Computed values

Compound; System; Functional; Remark; Core-level Co 2p3/2 binding-energy shift (relative to Co bonded to 7 C in gaseous CoCp(CO)2, after adding the adsorbate-free surface's work function) [eV]
uncovered (0001) face of ruthenium; Co atom (bonded to 10 C) of intact adsorbed CoCp2, coverage 0.99 per nm²; PBEsol ΔSCF on r2SCAN+rVV10 geometries; "not checked against measurements; may be in another magnetic state; less sure for a transition metal in a compound"; -2.97
uncovered (110) face of molybdenum; Co atom (bonded to 5 C, and to 4 Mo of the surface) of intact adsorbed CoCp2, coverage 0.89 per nm²; PBEsol ΔSCF on r2SCAN+rVV10 geometries; "not checked against measurements; partly dissociated, with a bond stretched by over 18%; less sure for a transition metal in a compound"; -3.01